When TiCr₂ in Fd3̄m is calculated with r²SCAN, the ρ is 6.35 g cm⁻³, the E_hull (compound itself excluded from the hull) is 82 meV per atom, the cohesive energy of the solid is 3.80 eV per atom and the electronic DOS g(E_F) is 0.46 per eV per atom.
When Ni3CdN in Pm-3m is calculated with r²SCAN, the ρ is 9.04 g cm⁻³, the E_hull (compound itself excluded from the hull) is -88 meV per atom, the cohesive energy of the solid is 4.06 eV per atom and the electronic DOS g(E_F) is 0.50 per eV per atom.
When SrCu₄As₂ in R3̄m is calculated with r²SCAN, the ρ is 6.96 g cm⁻³, the E_hull (compound itself excluded from the hull) is 25 meV per atom, the cohesive energy of the solid is 3.71 eV per atom and the electronic DOS g(E_F) is 0.21 per eV per atom.
When Zn₂BeO₃ in Cmc2₁ is calculated with r2SCAN+rVV10, the ρ is 5.30 g cm⁻³, the E_hull (compound itself excluded from the hull) is 16 meV per atom and the cohesive energy of the solid is 4.71 eV per atom.
In experiments on Cu2ZnSiSe4 (Pmn21), the density is 5.22 g/cm³ (orthorhombic, experimental density). When wurtzite-stannite Cu₂ZnSiSe₄ is calculated with r2SCAN+rVV10, the ρ is 5.34 g cm⁻³, the E_hull (compound itself excluded from the hull) is 2 meV per atom and the cohesive energy of the solid is 3.66 eV per atom.
When MgZn2 (η', distorted Ni2In (B8_2) type, P21/m) is measured, the density is 4.34 g/cm³ (density from lattice constants, precipitate in Al-Zn-Mg alloy, electron diffraction). When eta-MgZn2 in P63/mmc is calculated with r²SCAN, the ρ is 5.31 g cm⁻³, the E_hull (compound itself excluded from the hull) is -21 meV per atom, the cohesive energy of the solid is 1.71 eV per atom and the electronic DOS g(E_F) is 0.22 per eV per atom.
When Li₂MgGeTe₄ in I4̄ is calculated with r2SCAN+rVV10, the ρ is 4.16 g cm⁻³, the E_hull (compound itself excluded from the hull) is 23 meV per atom and the cohesive energy of the solid is 3.08 eV per atom.
We ran r²SCAN on SrRu₂B₂ in I4/mmm and found that its ρ is 6.17 g cm⁻³, its E_hull (compound itself excluded from the hull) is -25 meV per atom, its cohesive energy of the solid is 5.75 eV per atom and its electronic DOS g(E_F) is 0.42 per eV per atom.